Calculated properties

## polar orthorhombic (Pca21) HfO2 with Y on 12.5% of the cation sites and Mo on 6.25% of the cation sites, stress-free, one quasi-random Hf26Y4Mo2O64 cell
r²SCAN results
average clamped static dielectric constant: 23.7
static dielectric constant along the long a axis at fixed strain: 19.4
ε22(0), electronic plus ionic, at fixed strain: 26.5
clamped static relative permittivity along the polar axis c: 25.2

## InGaZnO4 (P2/m), hydrogen–nitrogen defect pair (H(i)–N(O)), with its cations ordered, on the O site with 2 Ga + 2 Zn neighbours at a mean 2.03 Å, net spin 1 μB at charge +1 and 0 μB at charge 0, in a metastable form at charge 0
r²SCAN results
remark: one charge is never the lowest (negative U); the pair isn't bound at some charges; from an extrapolated curve; such barriers missed their lab check, and real ones can be far lower
Marcus activation energy for electron capture by the defect in charge state +1: 0.02 eV
ΔEb for hole capture, q = 0 (classical, from potential energy curves along the configuration coordinate): 0.02 eV
hole capture barrier from Marcus theory (initial charge state 0): 0.03 eV

## reaction Ru(dmbd)(CO)3* → Ru(dmbd)(CO)2* + CO* on Ru(10-15) precovered with 5.9 NH per nm², 1.69 nm² cell, dmbd: 2,3-dimethylbutadiene
rev-vdW-DF2 results
remark: this method missed its lab check on clean surfaces' barriers; the layer rearranges into a higher form than its reference, and a lower one may exist; an adsorbed state may be short-lived; the barrier may be far too high, as the path may not begin at the reactant's lowest pose; the search may have missed a lower arrangement of the layer; the barrier may be far too high, as the top wasn't joined to the reactant; no saddle, as the path falls straight to the products
barrier along the proposed path, relative to the adsorbed reactant: 0.56 eV

## α-cristobalite SiO2(101) slab with single (Q3) silanols at a coverage of 4.9 nm⁻², surface O atom (bonded to H and Si, and to Zr of the adsorbate; level with the adsorbate-free surface's top heavy atom) beside reacted Zr(OiPr)4 (turned into C12H29O4Zr (with H from the slab, on O)), coverage 0.61 per nm²
r²SCAN+rVV10 results
remark: other products may be lower
bonded O–H distance: 0.97 Å
bonded O–Si distance: 1.65 Å
O(surface)-Zr(adsorbate) bond distance: 2.54 Å

## Zn2SnO4 (P4122) doped with 3.1×10^21 cm^-3 Ta on Sn sites (25% substitution), periodic array of neutral dopants, at the undoped r2SCAN lattice, no spin-orbit coupling
HSE06 on r²SCAN geometries results
remark: not checked against measurements; one dopant per cell can't show mixed charge states
free electrons per dopant: 1

## InF3(01-12), ligand transfer F* + Zn(CH3)2 → CH3* + ZnF(CH3), which hands CH3 to a top In atom (originally bonded to 6 F), 1.17 nm² cell
rev-vdW-DF2//r²SCAN+rVV10 results
remark: not checked against measurements
ΔE_ads before reaction (negative if bound): -0.21 eV
ΔE from separated reactants to adsorbed products, prior to desorption: -1.21 eV
reaction energy ΔE = E(separated products) − E(separated reactants), lowest-energy surface structure found: 0.22 eV

## BN (F-43m), Mg on B's site, in its lowest form at each charge
HSE06 results
remark: not checked against measurements
diagonal component of the isotropic elastic dipole tensor, P11 = P22 = P33 (charge state -1, EF at VBM, positive for lattice expansion): 25.6 eV

## H-terminated Si(110) (apart from the reaction site), band of the Si-H stretch of SiH bonded to Ge and two Si (one mode per cell) beside the reacting site before the step SiH2Cl2(g) → SiH2Cl* + Cl* (at two bonded surface atoms (bare Si and bare Ge)), 1.3 nm² cell
r²SCAN+rVV10 results
remark: not checked against measurements
infrared band strength per cell for out-of-plane polarisation: 4.8 km/mol

## amorphous ternary oxide containing indium and zinc in a mole ratio of 1 to 1, O atom (bonded to 2 In and 2 Zn at 1.93 to 2.27 Å), defect-free, quenched sample 7
HSE06 on r²SCAN geometries results
remark: such values missed their lab check; a learned potential made the glass
¹⁷O quadrupolar coupling constant C_Q: 2.75 MHz

## amorphous In-Ga-Zn oxide (In:Ga:Zn = 2:1:3), O atom (bonded to 1 In, 1 Ga and 1 Zn; to 1 In, 1 Ga and 2 Zn without the defect; 3.36 Å from the defect) at an O vacancy (charge +2; the missing O was bonded to 2 In and 1 Zn; nearest metals Zn at 2.3 Å, In at 2.3 Å, In at 2.8 Å, In at 3.1 Å and In at 3.2 Å)
r²SCAN results
remark: not checked against measurements; a learned potential made the glass; without the cell's charged background, about 0.2 eV higher per unit of positive charge; with the core hole its sign may differ
O 1s XPS binding energy shift (initial-state approximation) referenced to the mean of all O sites in the defect-free film: 0.45 eV
defect-induced initial-state shift in the O 1s binding energy of the same atom: -0.13 eV

## Ta5N6 (P63/mcm), germanium interstitial
r²SCAN results
Bader charge on Ge: 1.73 e
Ge magnetic moment: 0 μ_B
V_rel: 7.1 Å^3
shortest Ge-N interatomic distance: 2.09 Å

## luzonite-type Ga0.75Al0.25As, niobium atom occupying an aluminum lattice site, an ordered alloy, with the pure elements as reservoirs
HSE06 results
remark: a hybrid suits this metal reservoir poorly; not checked against measurements
formation energy for EF in the middle of the band gap: 2.04 eV
equilibrium charge state for a mid-gap Fermi level: 0.00 e
formation energy in the +1 charge state with the Fermi level at the valence band maximum: 1.65 eV
formation energy in the 0 charge state with the Fermi level at the valence band maximum: 2.04 eV

## amorphous InGaZnO_x (In/Ga/Zn molar ratio 1/1/2), Zn atom (with a share of the trapped electrons; neighbours O at 1.90, 2.02 and 2.09 Å; nearest metal Ga at 2.46 Å; 1.81 Å from the defect) at an O vacancy with one H 2.1 Å away (charge -1; as H on metal; the missing O was bonded to 1 Ga and 3 Zn; the metals nearest to the vacant site are Ga at 1.5 Å, Zn at 1.7 Å, Zn at 1.8 Å, Zn at 2.0 Å and Zn at 3.3 Å)
r²SCAN ΔSCF results
remark: not checked against measurements; a learned potential made the glass; it may ionize in a larger cell; metals trap two of the electrons, and in HSE06 such forms are almost never as stable as charge +1; without the cell's charged background, about 0.2 eV higher per unit of positive charge
EB(Zn 2p) − ⟨EB(Zn 2p, defect-free film)⟩: -0.01 eV

## ionization equilibrium Co(CH2N5)2(H2O)4 ⇄ H⁺ + Co(CH2N5)2(OH)(H2O)⁻ + 2 H2O in aqueous medium, ligand, in any protonation state: 5-aminotetrazolate
ωB97M-V/SMD//B3LYP-D4 with no outer waters and a literature proton hydration energy results
remark: this method missed its lab check; the method's mean absolute error on like measurements is 4.1 log units
acid dissociation exponent at 25 °C: 7.8
ΔrG⦵(25 °C): 44.3 kJ mol⁻¹

## wurtzite AlN, sulfur–germanium defect pair (S(N)–Ge(Al)), charge +1, spin 1/2, about Cs symmetry, nucleus: N with 3 Al at 1.88 to 1.92 Å and 1 Ge at 1.90 Å, 1.9 Å from the atom with the most spin, mean of 2 alike
r²SCAN on HSE06 geometries results
remark: this charge is never the stable one; in a test radical the isotropic part was over 25% off the all-electron value
a_iso(¹⁴N): 52.0 MHz
nitrogen-14 anisotropic hyperfine parameter (A∥ − a)/2: 6.26 MHz

## Si-Si bond cleavage in SiH2(SiH3)-SiH3 (a cluster model of silicon) by OH⁻ in aqueous solution, 1 further explicit water, etchant at 1 mol/L, associative path
ωB97M-V/C-PCM//B3LYP-D4 results
remark: this method missed its lab check; the change with temperature is unreliable; the vibrations don't confirm a saddle; with so few waters the barrier may be far off
log10 of the pseudo-first-order Eyring rate constant per bond in s⁻¹ at 80 °C and 1 mol/L etchant: 7.3